When the Si(Ir) defect in IrAl (Pm-3m) is calculated with optB86b-vdW on r²SCAN geometries (remark: not checked against measurements), the dissolution energy of Si with elemental bulk Si and Ir as reference states is 3.07 eV.

When gaseous FeCpH(CO)2 (name: dicarbonyl(cyclopentadienyl)hydridoiron) is calculated with G0W0@ωB97X-D3(BJ)//ωB97X-D3(BJ) (remark: not checked against measurements), the negative of the energy of occupied level 7 relative to vacuum, counted from the highest, degenerate levels grouped is 13.7 eV, the negative of the energy of occupied level 8 relative to vacuum, counted from the highest, degenerate levels grouped is 14.1 eV, the negative of the energy of occupied level 9 relative to vacuum, counted from the highest, degenerate levels grouped is 14.5 eV, the negative of the energy of occupied level 10 relative to vacuum, counted from the highest, degenerate levels grouped is 14.7 eV, the negative of the energy of occupied level 11 relative to vacuum, counted from the highest, degenerate levels grouped is 15.5 eV and the negative of the energy of occupied level 12 relative to vacuum, counted from the highest, degenerate levels grouped is 16.0 eV.

We ran PBEsol on r²SCAN geometries on interstitial N (1.2 Å outside the electrode's outer plane; nearest its centre are N at 0.0 Å, Pt at 2.0 Å and Pt at 2.0 Å) in a stack of m-HfO2(010) clad between Pt(111) electrode layers (remark: atoms' shifts narrowly missed their lab check; one small model of the interface) and found that its initial-state O 1s BE with the defect minus that without it, for one atom 3.1 Å from the defect center is 0.00 eV, its change in O 1s binding energy on introducing the defect (initial-state model, 2-atom average at 3.3 Å from the defect centre) is 0.01 eV, its initial-state O 1s BE with the defect minus that without it, for one atom 3.4 Å from the defect center is -0.04 eV, its change in Pt 4f binding energy on introducing the defect (initial-state model, 3-atom average at 3.5 Å from the defect centre) is -0.08 eV, its initial-state O 1s BE with the defect minus that without it, for one atom 3.7 Å from the defect center is -0.05 eV and its initial-state O 1s BE with the defect minus that without it, for one atom 3.8 Å from the defect center is 0.07 eV.

We ran RPBE-D3//r²SCAN+rVV10 on octafluorocyclobutane adsorbed on amorphous Al2O3 with 7.2 F per nm² (coverage 0.90 per nm², intact) (remark: not checked against measurements; one small patch, and a learned potential made the glass; the surface is metastable, as it has a lower form) and found that its adsorbate binding energy E_b (more negative = stronger binding) is -0.28 eV.

When the Ti(i) defect in zinc blende boron arsenide (in the lowest form on its migration path) is calculated with r2SCAN (remark: not checked against measurements), the triply degenerate eigenvalue of the elastic dipole tensor (q = +1, E_F = E_v, > 0 for dilatation of the crystal) is 15.5 eV.

When a C atom (in C3H9Si; bonded to 3 H and Si, and to Ti of the surface) of reacted SiMe3F (split into C3H9Si (on Si and Ti) and F (on Ti)) on bare C54-TiSi2(001) (coverage 0.64 per nm²) is calculated with RPBE ΔSCF on r²SCAN+rVV10 geometries (remark: its lab check passed, but had no case like this; the thin slab distorts; the surface is metastable, as it has a lower form; other products may be lower), the E_B(C 1s) (E_F = 0, calibrated to one experimental line) is 284.56 eV.

We ran r²SCAN+rVV10 on the Pd(001)/BaTiO3(001)/SrRuO3(001) capacitor, listed top to bottom, with SrO-ended SrRuO3 and tetragonal P4mm BaTiO3, in short circuit (17 cation planes thick, ending in TiO2, cubic perovskite SrRuO3 and fcc Pd strained to fit the film, abrupt single-domain model, polarized away from the top interface, planes counted from the interface that the polarization points away from) (remark: not checked against measurements) and found that its cation ⟨q_Bader⟩ in cation layer 13 is 2.29 e, its cation ⟨q_Bader⟩ in cation layer 14 is 1.56 e, its cation ⟨q_Bader⟩ in cation layer 15 is 2.29 e, its cation ⟨q_Bader⟩ in cation layer 16 is 1.56 e and its cation ⟨q_Bader⟩ in cation layer 17 is 2.28 e.

We ran r²SCAN+rVV10 on one Cl atom on a suspended h-BN monolayer with a B-centred tetravacancy (the B and its three nearest neighbours removed) (remark: bonds of the sheet break open; only between two bound sites, not for getting free; leaving the opening costs more) and found that its zero-point vibrational correction to the crossing barrier from the adsorbed minimum is 0.02 eV.

When a C atom (bonded to H and 2 C; one of 3 alike) of intact adsorbed pyridine on bare hexagonal La2O3(0001) (coverage 0.83 per nm²) is calculated with PBEsol ΔSCF on r²SCAN+rVV10 geometries (remark: its lab check passed, but had no case like this; a little less sure, as it converged slowly), the C 1s binding energy (referenced to the vacuum level of the adsorbate-free surface, calibrated to one measured line) is 290.35 eV.

We ran r²SCAN+rVV10 on the etch step (*Si)GeH2(OH) + H(g) → *Si• + GeH3(OH)(g) (H• breaking the last Ge-Si back bond, from the Ge side) on Si(111), with one H on each top Si atom (1.15 nm² cell) (remark: not checked against measurements) and found that its pre-reaction adsorption energy (negative = favorable) is -0.10 eV, its energy of reaction for infinitely separated reactants and products is -0.79 eV, its reaction energy from separated reactants to adsorbed products is -1.06 eV and its desorption energy of the gas-phase product is 0.26 eV.

When an extra tungsten atom in a bond-switched, ordinary-density glassy SiO2 model (mean over cells' lowest sites) is calculated with PBEsol on r²SCAN geometries (remark: not checked against measurements; the glass is a bond-switching model; this method may prefer other sites), the trap level E_t − E_v (+2/+1) is 1.27 eV and the trap level E_t − E_v (+1/0) is 2.48 eV.

When the reaction Ga(CH3)3(g) → Ga(CH3)2* + CH3* (dissociative adsorption; Ga(CH3)2 goes to the N atom and CH3 to the Al atom) at two top atoms that face each other across a trough (bare Al and bare N) on clean (10-10) surface of AlN (1.23 nm² cell) is calculated with ωB97M-V//r²SCAN+rVV10 (remark: r2SCAN+rVV10 missed its lab check on barriers; a higher saddle may lie on the way; the saddle covers only a later part of the step; the saddle may be that of another motion), the reaction barrier referenced to the starting point of the path is 0.03 eV and the transition-state energy relative to the separated reactants is -2.10 eV.

We ran rev-vdW-DF2//r²SCAN+rVV10 on the etch step CCl4(g) → CCl3 (near the surface, with no covalent bond to it) + Cl (on 1 Sn), where the CCl3 is held as a cation (CCl4 breaking its C-Cl bond) on pristine rutile SnO2(110) (1.29 nm² cell) (remark: not checked against measurements; sensitive to the slab's thickness; the product is barely a minimum) and found that its backward activation energy E_a,b is -0.02 eV.

We ran r²SCAN+rVV10//rev-vdW-DF2 on Ir(C2H4)2/Ir(100) (remark: the same calculation in rev-vdW-DF2 missed its lab check; a bond is so stretched that an adsorbate may be little more than its pieces) and found that its formation energy referenced to solid Ir and gas-phase CH4 and H2 is 2.22 eV.

When an O atom (bonded to 2 In and 2 Zn at 1.95 to 2.24 Å) in amorphous indium zinc oxide with an atomic In:Zn ratio of 2:1 (defect-free, quenched sample 8) is calculated with HSE06 on r²SCAN geometries (remark: such values missed their lab check; a learned potential made the glass), the ¹⁷O C_Q is 1.93 MHz.

We ran HSE06 ΔSCF on r²SCAN+rVV10 geometries on an O atom (bonded to 3 Ga of the surface) of reacted W(CO)6 (split into C6O5W (on Ga and N) and O (on Ga)) on clean (10-10) surface of GaN (coverage 1.01 per nm²) (remark: its lab check passed, but had no case like this; other products may be lower) and found that its O 1s binding energy (referenced to the vacuum level of the adsorbate-free surface, calibrated to one measured line) is 535.78 eV.

When interstitial C in RhSi (Pnma) (under 1 bar each of CH4 and H2, if no compound forms) is calculated with r²SCAN+rVV10 on rescaled r²SCAN geometries (remark: not checked against measurements), the base-10 logarithm of the solid solubility of carbon at 100 °C in atoms per matrix atom is -50.4, the base-10 logarithm of the solid solubility of carbon at 400 °C in atoms per matrix atom is -25.7 and the base-10 logarithm of the solid solubility of carbon at 800 °C in atoms per matrix atom is -13.9.

We ran B3LYP-D4/C-PCM on the fourth transition state in the aqueous cleavage of the Si-N bond of SiF3-NHSiF3 (a cluster model of silicon nitride) by HF (3 further explicit waters, etchant at 1 mol/L, associative path; at this point: Si-N breaks and H transfer) and found that its Si(central)–N(leaving) bond length is 3.050 angstrom and its unsigned wavenumber of the imaginary mode is 55 cm^-1.

When the aqueous conversion of [Hf(C2H3O2)(OH)2(H2O)4]⁺ (distorted dodecahedral, singlet, ligand bound by 2 carboxyl O) to [Hf(C2H3O2)(OH)2(H2O)2]⁺ (octahedral, singlet, ligand bound by 2 carboxyl O) (balanced by liquid water; ligand, in any protonation state: acetate) is calculated with PBE0-D3(BJ)/SMD//B3LYP-D4 with no outer waters (remark: not checked against measurements), the standard Gibbs free energy change at 25 °C is -7.8 kJ/mol.

When AlSb (F-43m) (in shear on (111) along [-1-12], other stresses relaxed) is calculated with r2SCAN (remark: not checked against measurements), the shear strain (engineering) at peak stress is 28 %.

We ran r2SCAN on InSb:Si (F-43m, N_Si = 2.3×10²⁰ cm⁻³, 1.56% of In sites) (periodic array of neutral dopants, at the undoped r2SCAN+rVV10 lattice) (remark: not checked against measurements) and found that its Δ_SOC(E_F − E_C) for the undoped host with rigid bands at the same electron concentration n is -0.123 eV.

When the band of the bend of CH bonded to two C and Ru (the 5th highest in wavenumber of 6 such; 2 modes per cell) at the reacting site after the step RuCp2 → Ru(C5H5)* + C5H5* on clean W(110) (1.1 nm² cell) is calculated with r²SCAN+rVV10 (remark: such values missed their lab check in r2SCAN+rVV10; the product may have lower forms), the min. harmonic freq. in the band is 880 cm^-1 and the harmonic wavenumber of the highest mode in the band is 885 cm^-1.

When the Ru(0001)/w-Al0.86B0.14N(0001)/Ru(0001) junction in short circuit (8 cation planes thick, ordered alloy with zigzag chains of the rarer cation, hcp Ru strained to fit the film, single domain, at the interface that the polarization points away from) is calculated with r²SCAN+rVV10 (remark: not checked against measurements; an interface reacted), the height of the first electrode layer above the film's outermost cations is 2.62 angstrom, the first-layer buckling of the electrode is 0.23 angstrom, the Bader charge per unit area of the electrode half nearer the interface is 3.04 e/nm², the average net charge on the film's outermost nitrogen atoms from Bader analysis is -2.06 e and the Δz_max of the film's N beyond its outermost cations is 1.02 angstrom.

When F incorporated interstitially at a (101) twin boundary (TB) in MnP-type NiSi (0.99 solute atoms per nm²) is calculated with r2SCAN (remark: a lower structure may exist), the minimum F–Ni separation is 2.28 angstrom and the increase in normal expansion over the pure, solute-free grain boundary is 0.09 angstrom.